Compound, Symmetry, Functional, Volume [Å³/atom]
monoclinic GaY6Se4S, "C2/m, monoclinic", r2SCAN+rVV10, 23.6